First-principles data

According to GGA-PBEsol, TiSrBaTe$_4$ (#11) has a m$_e$* of 1.01 m_0.
At the GGA-PBEsol level, Ti4CSb2N (P-3m1) shows a ρ(300 K) of 20.1 uOhm cm.
At the GGA-PBEsol level, rhombohedral perovskite AlBiO$_3$ ((11$\bar{2}$0) plane strained biaxially by +2.4%) (remark: without LO-TO splitting) shows a top zone-centre optical mode of 696 cm⁻¹.
At the GGA-PBEsol level, LaSrO$_4$ (#8) ((100) plane strained biaxially by +0.75%) shows a lowest q = 0 optical phonon frequency ν$_{opt}$ (minus sign if imaginary) of 99.52 cm⁻¹.
According to LDA, Au$_2$Nb$_3$Ta$_5$ (#38) has a mean density of states in a window of roughly ±0.4 eV centred on E$_F$ of 0.963 states/eV per atom.
At the r²SCAN level, KLi2Cu3P2 (R-3m) shows a direction-averaged hole mass m$_h$ (harmonic mean) of 0.163 m_0.
According to DD-r2SCANH, YGaAl2N4 (Pmm2) has a calculated band gap of 3.54 eV.
At the GW (G₀W₀@HSE06) level, GaPOS3 (P1) (+1.2% uniaxial strain along [001]) shows a calculated band gap of 5.24 eV.
At the HSEsol level, Zn$_2$TiSi (#123) ((001) plane strained biaxially by -2%) shows a mean density of states in a window of roughly ±0.2 eV centred on E$_F$ of 0.213 states/eV per atom, a mean Fermi velocity ⟨v$_F$⟩ of 8.254 10⁵ m/s, an energy relative to the unstrained structure of 11.13 meV/atom and a mean in-plane stress σ$_∥$ (positive = tensile) of -6.544 GPa.
According to r²SCAN, H$_4$PbNCl$_3$ (#146) has a mean atomic volume of 19.6 Å3/atom.
At the LDA level, BClBrI (P21/m) shows a mean atomic volume of 28.7 Å3/atom.
According to r2SCAN+SOC, ZnPdMgBa (#8) has a calculated band gap of 0.00 eV.